Simulation summary

GGA-PBEsol gives Mo diffusion along the coincidence interface of Rh(111) with Ti-terminated TiN(111) (matched at 16:13 surface cells, rotated by 13.9°, TiN strained by -0.4% and -0.4%) (remark: the same calculation in r2SCAN missed its lab check; an idealized interface) an energy of substitutional Mo relative to the lowest-energy Mo configuration there of 0.00 eV.